r²SCAN gives B diffusion along the (21-31) twin boundary in hcp Ru (remark: this method missed its lab check) an interstitial B E_m ∥ [-12-1-3] of 1.00 eV and a migration barrier of the interstitial B (in the plane, perpendicular to [-12-1-3]) of 2.28 eV.
RPBE predicts that GB diffusion of B in fcc Rh, Σ9 (221)[1-10] symmetric tilt boundary (remark: the same calculation in r2SCAN missed its lab check) has an interstitial B E_m ∥ [1-10] of 0.34 eV and an interstitial B E_m ∥ [11-4] of 2.18 eV.